Simulation summary

V_O near the interfaces of SiO2 on the two polar faces of 4H-SiC, 3.5 Å into the amorphous SiO2 from interface 1, the Si face, (0001), of 4H-SiC against SiO2, total charge 0, reaction: Si-Si + HF → Si-F + H-Si / r²SCAN (remark: one path at one site in one model; only one step of a longer route, starting from an intermediate; not checked against measurements) / forward barrier: 0.71 eV / reverse barrier: 3.28 eV / reaction energy (final less initial state): -2.57 eV
near-interface dangling-bond defect on a Si atom bonded to two other Si atoms and one O, in La-doped HfO2/SiO2 on (001) silicon, 0.5 Å into the Si from interface 1, the upper (001) face of Si against SiO2, total charge 0, reaction: Si-H → bare Si + H in a nearby bond / r²SCAN (remark: one path at one site in one model; the same calculation in HSE06 missed its lab check) / forward barrier: 2.86 eV / reverse barrier: 0.63 eV / reaction energy (final less initial state): 2.23 eV
an N vacancy near the interface of Al2SiO5 on GaN(0001), 6.2 Å into the GaN from interface 2, the N face, (000-1), of GaN against Al2SiO5, total charge +1, reaction: the N vacancy + H2 → 2 H on its cations / HISS (remark: one path at one site in one model; the H2 is bound to the site; the start is hardly a minimum; not checked against measurements) / forward barrier: 0.01 eV / reaction energy (final less initial state): -2.10 eV
N vacancy close to the SiO2/Al0.25Ga0.75N interface for the two polar orientations of Al0.25Ga0.75N, 3.9 Å into the Al0.25Ga0.75N from interface 1, the metal face, (0001), of Al0.25Ga0.75N against SiO2, total charge +2, reaction: H in the N vacancy → the vacancy + H on a nearby anion / r²SCAN (remark: one path at one site in one model; not checked against measurements) / forward barrier: 2.08 eV
a regular Si-N bond near the interface of nitrided SiO2 on Si(001), 0.0 Å into the amorphous SiO2 from interface 2, total charge 0, reaction: Si-N + H2 → Si-H + H-N / r²SCAN (remark: one path at one site in one model; not checked against measurements) / forward barrier: 1.69 eV / reverse barrier: 1.11 eV / reaction energy (final less initial state): 0.58 eV
a Ge dangling bond (backed by three Ge) near the interface of GeO2 on Ge(111), 1.0 Å into the Ge from interface 1, total charge 0, reaction: Ge• + H2 → Ge-H + H / r²SCAN (remark: one path at one site in one model; the released atom ends up bonded, not free; may include a change elsewhere in the stack; the reactants have a lower arrangement; not checked against measurements) / forward barrier: 0.96 eV / reaction energy (final less initial state): 0.09 eV
a Si dangling bond (backed by three N) near the interface of Si3N4 on the polar faces of Al0.25Ga0.75N, 1.0 Å into the amorphous Si3N4 from interface 2, the N face, (000-1), of Al0.25Ga0.75N against Si3N4, total charge 0, reaction: Si-H + HF → Si-F + H2 / HISS (remark: one path at one site in one model; not checked against measurements) / forward barrier: 2.06 eV / reverse barrier: 1.96 eV / reaction energy (final less initial state): 0.10 eV
near-interface Si dangling bond with three Si back-bonds at Al2O3/Si(001), 0.5 Å into the Si from interface 2, the lower (001) face of Si against Al2O3, total charge -1, reaction: Si-H + H in a bond of the channel → bare Si + H2 / HISS (remark: one path at one site in one model; the bonds that change differ from those named; the same calculation in HSE06 missed its lab check) / forward barrier: 1.28 eV / reverse barrier: 1.11 eV / reaction energy (final less initial state): 0.17 eV
As dangling bond (backed by three Ga) near the interface of HfO2 on GaAs(110), 1.2 Å into the GaAs from interface 2, the lower (110) face of GaAs against HfO2, total charge 0, reaction: As• + NH3 → As-NH2 + H / HISS (remark: one path at one site in one model; the released atom ends up bonded, not free; not checked against measurements) / forward barrier: 2.48 eV / reverse barrier: 0.33 eV / reaction energy (final less initial state): 2.15 eV
O dangling bond backed by a single Al near the interface of amorphous Al2O3 deposited on monolayer MoS2, 0.9 Å into the amorphous Al2O3 from interface 2, total charge 0, reaction: O-H → bare O + H on a nearby anion / r2SCAN+rVV10 (remark: one path at one site in one model; a route with other bond changes is lower; not checked against measurements) / forward barrier: 3.65 eV / reverse barrier: 0.34 eV
an N vacancy near the interface of pseudomorphic Al0.25Ga0.75N on GaN(0001), 0.9 Å into the GaN from interface 2, the N face, (000-1), of GaN against Al0.25Ga0.75N, total charge +1, reaction: the N vacancy + H2 → 2 H on its cations / HISS (remark: one path at one site in one model; the H2 is bound to the site; not checked against measurements) / forward barrier: 0.20 eV / reverse barrier: 2.08 eV / reaction energy (final less initial state): -1.88 eV
regular Si–O bond near the SiO2/Si0.75Ge0.25(001) interface, with the Si0.75Ge0.25 strained to Si, 0.6 Å into the Si0.75Ge0.25 from interface 1, total charge 0, reaction: Si-O + HF → Si-F + H-O / HSE (remark: one path at one site in one model; not checked against measurements) / forward barrier: 1.02 eV / reverse barrier: 0.41 eV / reaction energy (final less initial state): 0.61 eV
regular Hf-O bond in the near-interface region of HfO2 on the (0001) surface of GaN, 1.4 Å into the amorphous HfO2 from interface 1, the Ga face, (0001), of GaN against HfO2, total charge 0, reaction: among the atoms of Hf-O + H2, a step that breaks H-H and forms O-H, Hf-H and Hf-H / r2SCAN+rVV10 (remark: one path at one site in one model; a more direct path may be much lower; not checked against measurements) / forward barrier: 0.96 eV / reverse barrier: 0.99 eV
As dangling-bond centre with one As, one Ga and one In neighbour near the interface of Al2O3 and As-terminated In0.5Ga0.5As(001), 1.4 Å into the In0.5Ga0.5As from interface 2, the lower As-terminated (001) face of In0.5Ga0.5As against Al2O3, total charge 0, reaction: among the atoms of As• + H2S, a step that forms As-S / LC-ωPBE (remark: one path at one site in one model; a more direct path may be much lower; the start was held apart, and is no minimum; a doubtful saddle; no saddle lies above both ends; not checked against measurements) / forward barrier: 0.00 eV
near-interface As dangling bond with two As-Ga back bonds in Al2O3/As-terminated GaAs(001), 0.7 Å into the GaAs from interface 1, the upper As-terminated (001) face of GaAs against Al2O3, total charge 0, reaction: among the atoms of As-H + HF, a step that breaks As-H and F-H and forms As-As and H-H / HISS (remark: one path at one site in one model; a more direct path may be much lower; the start was held apart, and is no minimum; a doubtful saddle; no saddle lies above both ends; not checked against measurements) / forward barrier: 0.00 eV
vacant O site near the interface of SiO2 on the (001) surface of Si0.5Ge0.5 strained to Si, 5.7 Å into the amorphous SiO2 from interface 1, total charge 0, reaction: Si-Si + HF → Si-F + H-Si / r²SCAN (remark: one path at one site in one model; the reactants have a lower arrangement; not checked against measurements) / forward barrier: 1.22 eV / reaction energy (final less initial state): -2.54 eV
oxygen vacancy near the a-HfO2/a-SiO2 interface (model 2), 0.3 Å into the amorphous HfO2 from interface 1, total charge 0, reaction: the O vacancy + H2 → 2 H on its cations / RPBE (remark: one path at one site in one model; the H2 is bound to the site; may include a change elsewhere in the stack; the start was held apart, and is no minimum; a doubtful saddle; no saddle lies above both ends; not checked against measurements) / forward barrier: 0.00 eV
Si dangling bond with two Si and one O back bonds near the Si(001)/HfO2 interface, 0.4 Å into the Si from interface 1, the upper (001) face of Si against HfO2, total charge -1, reaction: Si-H + H in a bond of the channel → bare Si + H2 / r²SCAN (remark: one path at one site in one model; the bonds that change differ from those named; the same calculation in HSE06 missed its lab check) / forward barrier: 1.14 eV / reverse barrier: 0.59 eV / reaction energy (final less initial state): 0.56 eV